DFT results

Within r²SCAN, La2RuZn3 (R-3m) is found to have a volume of 19.8 Å³ per atom.